First-principles data

Task: estimate the r2SCAN result for Sc3RhPdPtGa3 [P-6, #174].
Answer: absolute value of the nuclear quadrupole coupling constant of gallium 19.6 MHz and frequency of the uppermost Ga NQR line 9.81 MHz

Task: estimate the r2SCAN result for GaBO3 [Pnma, #62].
Answer: absolute value of the nuclear quadrupole coupling constant of boron 2.97 MHz and frequency of the uppermost B NQR line 1.49 MHz

Q: What does r2SCAN give for Sc2HfZr3N6 [C2/m, #12]?
A: The absolute value of the nuclear quadrupole coupling constant of hafnium is 152 MHz and the frequency of the uppermost Hf NQR line is 31.1 MHz.

Task: estimate the r2SCAN+rVV10 result for C15H17CuN5O [P21, #4].
Answer: absolute value of the nuclear quadrupole coupling constant of oxygen 7.23 MHz and frequency of the uppermost O NQR line 1.95 MHz

Q: What does r2SCAN give for NaBiWMoO8 [I-4, #82]?
A: The absolute value of the nuclear quadrupole coupling constant of molybdenum is 5.20 MHz and the frequency of the uppermost Mo NQR line is 1.56 MHz.

Q: What does r2SCAN give for Ca6Ge2O [P21/c, #14]?
A: The absolute value of the nuclear quadrupole coupling constant of oxygen is 0.300 MHz and the frequency of the uppermost O NQR line is 0.082 MHz.

Task: estimate the r2SCAN result for MnPt6Sb [P4/mmm, #123].
Answer: absolute value of the nuclear quadrupole coupling constant of antimony 33.9 MHz and frequency of the uppermost Sb NQR line 10.2 MHz

Q: What does r2SCAN give for KCuPaS4 [P21/m, #11]?
A: The absolute value of the nuclear quadrupole coupling constant of copper is 24.0 MHz and the frequency of the uppermost Cu NQR line is 13.4 MHz.

Q: What does r2SCAN+rVV10 give for K2LiIn3I6 [C2/m, #12]?
A: The absolute value of the nuclear quadrupole coupling constant of lithium is 0.056 MHz and the frequency of the uppermost Li NQR line is 0.028 MHz.

Task: estimate the r2SCAN result for La2ZnN2 [I4/mmm, #139].
Answer: absolute value of the nuclear quadrupole coupling constant of zinc 26.5 MHz, frequency of the uppermost Zn NQR line 7.94 MHz, principal component of the electric field gradient at the nitrogen site 4.32 ×10²¹ V/m², N quadrupolar asymmetry parameter ηQ 0.00, absolute value of the nuclear quadrupole coupling constant of nitrogen 2.14 MHz and frequency of the uppermost N NQR line 1.60 MHz

Q: What does r2SCAN give for RbKIn2O2 [Cm]?
A: The absolute value of the nuclear quadrupole coupling constant of potassium is 2.33 MHz and the frequency of the uppermost K NQR line is 1.18 MHz.

Q: What does r2SCAN give for CaCoNiB2 [I-4m2]?
A: The absolute value of the nuclear quadrupole coupling constant of cobalt is 4.61 MHz, the frequency of the uppermost Co NQR line is 0.988 MHz, the principal component of the electric field gradient at the nickel site is 0.07 ×10²¹ V/m², the Ni quadrupolar asymmetry parameter ηQ is 0.00, the absolute value of the nuclear quadrupole coupling constant of nickel is 0.272 MHz and the frequency of the uppermost Ni NQR line is 0.136 MHz.

Q: What does r2SCAN give for NaBaIr [R-3m, #166]?
A: The absolute value of the nuclear quadrupole coupling constant of barium is 40.0 MHz and the frequency of the uppermost Ba NQR line is 20.0 MHz.

Q: What does r2SCAN+U give for Cs2CeInBr6 [Pmmn, #59]?
A: The absolute value of the nuclear quadrupole coupling constant of indium is 29.0 MHz and the frequency of the uppermost In NQR line is 4.56 MHz.

Q: What does r2SCAN+rVV10 give for KSr2USe5 [Immm]?
A: The absolute value of the nuclear quadrupole coupling constant of strontium is 28.1 MHz and the frequency of the uppermost Sr NQR line is 4.59 MHz.

Q: What does r2SCAN+rVV10 give for AgSn2GeAs4 [I-42m, #121]?
A: The absolute value of the nuclear quadrupole coupling constant of germanium is 4.72 MHz, the frequency of the uppermost Ge NQR line is 0.787 MHz, the principal component of the electric field gradient at the arsenic site is -14.3 ×10²¹ V/m², the As quadrupolar asymmetry parameter ηQ is 0.15, the absolute value of the nuclear quadrupole coupling constant of arsenic is 107 MHz and the frequency of the uppermost As NQR line is 53.9 MHz.